DFT results

NiAl (Pm-3m), O at a vacancy of Ni near Ni on Al's site | r2SCAN | relaxation volume in a 216-site supercell: -2.2 Å^3 | nearest defect atom–Al distance: 1.95 Å | Q_Bader(O), defect atom: -1.76 e
Cu2Al3 (P-3m1), N at a vacancy of Cu near Cu on Al's site, replacing one 1a Al atom | r2SCAN (remark: may depend on the cell's size) | relaxation volume in a 180-site supercell: -4.1 Å^3 | nearest defect atom–Al distance: 1.82 Å | Q_Bader(N), defect atom: -2.56 e
theta-Al2O3, (V_Al + Zn_Al) complex, at the global minimum of its migration energy profile | r2SCAN (remark: the pair may not be bound; a rival form or path lies close; an unsure charge correction; not checked against measurements) | relaxation volume at charge -4, Fermi level at the top of the valence band: 6.0 Å^3 | relaxation volume at charge -4, Fermi level at the bottom of the conduction band: -22.7 Å^3
monoclinic HfO2, (Li_i + Ti_Hf) complex, charge-state-specific ground-state geometry | DD-r²SCAN (remark: not checked against measurements) | relaxation volume at charge +1, Fermi level at the top of the valence band: -2.2 Å^3 | relaxation volume at charge +1, Fermi level at the bottom of the conduction band: -0.9 Å^3 | dΔE_f/dε for (001) in-plane biaxial strain (positive in tension), q = +1, ε_F = 0 at the VBM: 99 meV/% | first derivative of the defect formation energy with respect to tensile strain, [100] uniaxial stress, q = +1, Fermi level pinned at the top of the valence band: 37 meV/%
beta-Ga2O3 (C2/m), (Zn_Ga + Si_Ga) complex, charge-state-specific ground-state geometry | HSE06 (remark: not checked against measurements) | relaxation volume ΔV_rel of the 0 charge state: -2.2 Å^3 | biaxial strain coefficient of the formation energy, (001) plane, tensile strain positive, charge state q = 0: 23 meV/% | dE_f/dε (uniaxial stress ∥ [100], tensile ε > 0, q = 0): 1 meV/%
4H-SiC, (Sc_Si + Cl_C) complex, charge-state-specific ground-state geometry | HSE06 (remark: not checked against measurements) | relaxation volume ΔV_rel of the 0 charge state: 20.8 Å^3 | biaxial strain coefficient of the formation energy, (001) plane, tensile strain positive, charge state q = 0: -713 meV/% | minimum ∂E_form/∂ε over orientations, uniaxial tension along [100] with lateral relaxation, charge state 0: -293 meV/% | strain derivative of the defect formation energy for uniaxial stress along [100] (tensile strain positive), charge state 0, maximum over defect orientations: -261 meV/%
HfSiO4 (I41/amd), (V_Hf + Si_Hf) complex, charge-state-specific ground-state geometry | DD-r²SCAN (remark: not checked against measurements) | relaxation volume at charge -1, Fermi level at the top of the valence band: 5.6 Å^3 | relaxation volume at charge -1, Fermi level at the bottom of the conduction band: 1.7 Å^3
wurtzite AlN (P63mc), Ca on Al's site next to Zn on Al's site, in its lowest form at each charge | r2SCAN (remark: not checked against measurements) | relaxation volume at charge -1, Fermi level at the top of the valence band: 15.4 Å^3 | relaxation volume at charge -1, Fermi level at the bottom of the conduction band: 8.7 Å^3 | dΔE_f/dε for (001) in-plane biaxial strain (positive in tension), q = -1, ε_F = 0 at the VBM: -471 meV/% | first derivative of the defect formation energy with respect to tensile strain, [100] uniaxial stress, q = -1, Fermi level pinned at the top of the valence band: -168 meV/%
wurtzite GaN (P63mc), F on N's site next to S on N's site, in its lowest form at each charge | r2SCAN (remark: not checked against measurements) | relaxation volume at charge +1, Fermi level at the top of the valence band: 18.6 Å^3 | relaxation volume at charge +1, Fermi level at the bottom of the conduction band: 24.3 Å^3 | dΔE_f/dε for (001) in-plane biaxial strain (positive in tension), q = +1, ε_F = 0 at the VBM: -323 meV/% | rate of change of the formation energy with uniaxial-stress tensile strain along [100], q = +1, Fermi energy at the valence band edge, lowest value over orientations: -177 meV/% | max ∂E_form/∂ε for [100] uniaxial stress, tension positive, maximum taken over orientations, charge state q = +1, ε_F = VBM: -18 meV/%
zinc-blende InP (F-43m), Se on P's site next to interstitial H, in its lowest form at each charge | DD-r²SCAN (remark: the pair may not be bound) | relaxation volume at charge +2, Fermi level at the top of the valence band: 23.4 Å^3 | relaxation volume at charge +2, Fermi level at the bottom of the conduction band: 51.5 Å^3 | min. slope of formation energy vs. (001) biaxial tensile strain across orientational variants of the defect, q = +2, E_F = VBM: -99 meV/% | biaxial strain coefficient of the defect formation energy ((001) plane, tensile positive), highest value over all orientations, charge state +2, Fermi energy at the valence-band edge: -87 meV/% | rate of change of the formation energy with uniaxial-stress tensile strain along [110], q = +2, Fermi energy at the valence band edge, lowest value over orientations: -60 meV/% | max ∂E_form/∂ε for [110] uniaxial stress, tension positive, maximum taken over orientations, charge state q = +2, ε_F = VBM: -38 meV/%
ZB GaAs, point defect Cr_Ga, charge-state-specific ground-state geometry | DD-r²SCAN | relaxation volume at charge +1, Fermi level at the top of the valence band: 1.3 Å^3 | relaxation volume at charge +1, Fermi level at the bottom of the conduction band: 19.4 Å^3 | dΔE_f/dε for (001) in-plane biaxial strain (positive in tension), q = +1, ε_F = 0 at the VBM: -7 meV/% | first derivative of the defect formation energy with respect to tensile strain, [110] uniaxial stress, q = +1, Fermi level pinned at the top of the valence band: -3 meV/%
A-type La2O3, (Zr_La + Al_La) complex, charge-state-specific ground-state geometry | r2SCAN (remark: not checked against measurements) | relaxation volume at charge +1, Fermi level at the top of the valence band: -9.8 Å^3 | relaxation volume at charge +1, Fermi level at the bottom of the conduction band: -9.5 Å^3 | dΔE_f/dε for (001) in-plane biaxial strain (positive in tension), q = +1, ε_F = 0 at the VBM: 412 meV/% | rate of change of the formation energy with uniaxial-stress tensile strain along [100], q = +1, Fermi energy at the valence band edge, lowest value over orientations: 69 meV/% | max ∂E_form/∂ε for [100] uniaxial stress, tension positive, maximum taken over orientations, charge state q = +1, ε_F = VBM: 86 meV/%
wurtzite BeO, point defect Li_i, at the global minimum of its migration energy profile | PBEsol (remark: not checked against measurements) | relaxation volume at charge +1, Fermi level at the top of the valence band: 5.2 Å^3 | relaxation volume at charge +1, Fermi level at the bottom of the conduction band: 12.9 Å^3
RuSi (Pm-3m), one Ar atom captured by the Si monovacancy, Ar coordination: 8 Ru + 6 Si | r2SCAN (remark: rough, from a coarse k-mesh) | defect relaxation volume: 10.6 Å^3
bixbyite Y2O3, point defect Sb_Y, charge-state-specific ground-state geometry | r2SCAN (remark: not checked against measurements) | relaxation volume at charge -2, Fermi level at the top of the valence band: 14.3 Å^3 | relaxation volume at charge -2, Fermi level at the bottom of the conduction band: 5.6 Å^3 | min. slope of formation energy vs. (001) biaxial tensile strain across orientational variants of the defect, q = -2, E_F = VBM: -149 meV/% | biaxial strain coefficient of the defect formation energy ((001) plane, tensile positive), highest value over all orientations, charge state -2, Fermi energy at the valence-band edge: -116 meV/% | rate of change of the formation energy with uniaxial-stress tensile strain along [110], q = -2, Fermi energy at the valence band edge, lowest value over orientations: -69 meV/% | max ∂E_form/∂ε for [110] uniaxial stress, tension positive, maximum taken over orientations, charge state q = -2, ε_F = VBM: -23 meV/%
diamond cubic Si (Fd-3m), Al on Si's site next to Bi on Si's site, in its lowest form at each charge | HSE06 | relaxation volume ΔV_rel of the 0 charge state: 19.5 Å^3 | biaxial strain coefficient of the formation energy, (001) plane, tensile strain positive, charge state q = 0: -150 meV/% | minimum ∂E_form/∂ε over orientations, uniaxial tension along [110] with lateral relaxation, charge state 0: -74 meV/% | strain derivative of the defect formation energy for uniaxial stress along [110] (tensile strain positive), charge state 0, maximum over defect orientations: -66 meV/%
RhAl (Pm-3m), Ar trapped at a vacancy of Rh, Ar next to 8 Al and 6 Rh | r2SCAN (remark: rough, from a coarse k-mesh) | defect relaxation volume: 11.9 Å^3
sinoite (Si2N2O), (V_Si + V_O) complex, charge-state-specific ground-state geometry | HSE06 (remark: not checked against measurements) | relaxation volume at charge -1, Fermi level at the top of the valence band: 6.6 Å^3 | relaxation volume at charge -1, Fermi level at the bottom of the conduction band: -2.7 Å^3
ordered Hf0.5Zr0.5O2 (Pc), (Y_Zr + La_Zr) complex, atomically ordered alloy, global-minimum geometry for each charge state q | r2SCAN (remark: not checked against measurements) | relaxation volume ΔV_rel of the 0 charge state: 19.5 Å^3 | biaxial strain coefficient of the formation energy, (001) plane, tensile strain positive, charge state q = 0: -309 meV/% | dE_f/dε (uniaxial stress ∥ [100], tensile ε > 0, q = 0): -6 meV/%
baddeleyite (ZrO2), (Sr_Zr + Si_Zr) complex, charge-state-specific ground-state geometry | DD-r²SCAN (remark: not checked against measurements) | relaxation volume at charge -2, Fermi level at the top of the valence band: 23.2 Å^3 | relaxation volume at charge -2, Fermi level at the bottom of the conduction band: 22.5 Å^3 | dΔE_f/dε for (001) in-plane biaxial strain (positive in tension), q = -2, ε_F = 0 at the VBM: -133 meV/% | first derivative of the defect formation energy with respect to tensile strain, [100] uniaxial stress, q = -2, Fermi level pinned at the top of the valence band: -171 meV/%
B4 ZnO, (Na_Zn + Cu_Zn) complex, charge-state-specific ground-state geometry | HSE06 (remark: not checked against measurements) | relaxation volume ΔV_rel of the 0 charge state: 4.5 Å^3 | biaxial strain coefficient of the formation energy, (001) plane, tensile strain positive, charge state q = 0: -51 meV/% | minimum ∂E_form/∂ε over orientations, uniaxial tension along [100] with lateral relaxation, charge state 0: -22 meV/% | strain derivative of the defect formation energy for uniaxial stress along [100] (tensile strain positive), charge state 0, maximum over defect orientations: 0 meV/%
zinc-blende AlAs, (V_As + Si_Al) complex, charge-state-specific ground-state geometry | HSE06 (remark: the pair may not be bound; not checked against measurements) | relaxation volume at charge +2, Fermi level at the top of the valence band: 0.0 Å^3 | relaxation volume at charge +2, Fermi level at the bottom of the conduction band: -6.8 Å^3 | dΔE_f/dε for (001) in-plane biaxial strain (positive in tension), q = +2, ε_F = 0 at the VBM: 0 meV/% | rate of change of the formation energy with uniaxial-stress tensile strain along [110], q = +2, Fermi energy at the valence band edge, lowest value over orientations: -2 meV/% | max ∂E_form/∂ε for [110] uniaxial stress, tension positive, maximum taken over orientations, charge state q = +2, ε_F = VBM: 2 meV/%
cubic ZnSe, point defect Ge_Zn, charge-state-specific ground-state geometry | r2SCAN (remark: not checked against measurements) | relaxation volume at charge +1, Fermi level at the top of the valence band: 12.4 Å^3 | relaxation volume at charge +1, Fermi level at the bottom of the conduction band: 22.9 Å^3 | dΔE_f/dε for (001) in-plane biaxial strain (positive in tension), q = +1, ε_F = 0 at the VBM: -42 meV/% | first derivative of the defect formation energy with respect to tensile strain, [110] uniaxial stress, q = +1, Fermi level pinned at the top of the valence band: -21 meV/%
rutile GeO2 (P42/mnm), (Si_Ge + As_Ge) complex, charge-state-specific ground-state geometry | DD-r²SCAN (remark: not checked against measurements) | relaxation volume at charge -1, Fermi level at the top of the valence band: 5.9 Å^3 | relaxation volume at charge -1, Fermi level at the bottom of the conduction band: -2.5 Å^3 | dΔE_f/dε for (001) in-plane biaxial strain (positive in tension), q = -1, ε_F = 0 at the VBM: -93 meV/% | first derivative of the defect formation energy with respect to tensile strain, [100] uniaxial stress, q = -1, Fermi level pinned at the top of the valence band: -24 meV/%
c-BN, (Si_B + Si_B) complex, charge-state-specific ground-state geometry | r2SCAN (remark: not checked against measurements) | relaxation volume ΔV_rel of the 0 charge state: 14.6 Å^3 | biaxial strain coefficient of the defect formation energy ((001) plane, tensile positive), lowest value over all orientations, charge state 0: -585 meV/% | biaxial strain coefficient of the defect formation energy ((001) plane, tensile positive), highest value over all orientations, charge state 0: -513 meV/% | minimum ∂E_form/∂ε over orientations, uniaxial tension along [110] with lateral relaxation, charge state 0: -320 meV/% | strain derivative of the defect formation energy for uniaxial stress along [110] (tensile strain positive), charge state 0, maximum over defect orientations: -197 meV/%
ZrB2 (P6/mmm), fluorine hopping between interstitial positions, F adjacent to 2 B at the highest saddle for diffusion parallel to the (001) plane | r2SCAN (remark: rough, from a coarse k-mesh) | defect relaxation volume: 13.7 Å^3
diamond (C), (Al_C + Al_C) complex, charge-state-specific ground-state geometry | HSE06 | relaxation volume at charge +1, Fermi level at the top of the valence band: 15.9 Å^3 | relaxation volume at charge +1, Fermi level at the bottom of the conduction band: 16.8 Å^3 | min. slope of formation energy vs. (001) biaxial tensile strain across orientational variants of the defect, q = +1, E_F = VBM: -868 meV/% | biaxial strain coefficient of the defect formation energy ((001) plane, tensile positive), highest value over all orientations, charge state +1, Fermi energy at the valence-band edge: -800 meV/% | rate of change of the formation energy with uniaxial-stress tensile strain along [110], q = +1, Fermi energy at the valence band edge, lowest value over orientations: -579 meV/% | max ∂E_form/∂ε for [110] uniaxial stress, tension positive, maximum taken over orientations, charge state q = +1, ε_F = VBM: -280 meV/%
CoSi (P213), interstitial He, another low site, He next to 1 Co and 3 Si, 1.51 Å from the nearest ideal Co site | r2SCAN (remark: rough, from a coarse k-mesh) | defect relaxation volume: 8.7 Å^3
cubic ZnS, point defect Co_Zn, charge-state-specific ground-state geometry | r2SCAN (remark: not checked against measurements) | relaxation volume at charge -1, Fermi level at the top of the valence band: -4.7 Å^3 | relaxation volume at charge -1, Fermi level at the bottom of the conduction band: -14.1 Å^3 | dΔE_f/dε for (001) in-plane biaxial strain (positive in tension), q = -1, ε_F = 0 at the VBM: 19 meV/% | rate of change of the formation energy with uniaxial-stress tensile strain along [110], q = -1, Fermi energy at the valence band edge, lowest value over orientations: 4 meV/% | max ∂E_form/∂ε for [110] uniaxial stress, tension positive, maximum taken over orientations, charge state q = -1, ε_F = VBM: 15 meV/%
cubic Sc2O3 (Ia-3), (V_Sc + Ga_Sc) complex, at the global minimum of its migration energy profile | PBEsol (remark: a rival form or path lies close; not checked against measurements) | relaxation volume at charge -3, Fermi level at the top of the valence band: 5.8 Å^3 | relaxation volume at charge -3, Fermi level at the bottom of the conduction band: 2.8 Å^3
rutile SnO2 (P42/mnm), Re on Sn's site, in its lowest form at each charge | HSE06 (remark: not checked against measurements) | relaxation volume ΔV_rel of the 0 charge state: -2.0 Å^3
β-Si3N4 (P63/m), (Ti_Si + P_Si) complex, charge-state-specific ground-state geometry | HSE06 (remark: not checked against measurements) | relaxation volume at charge -2, Fermi level at the top of the valence band: 11.4 Å^3 | relaxation volume at charge -2, Fermi level at the bottom of the conduction band: 6.9 Å^3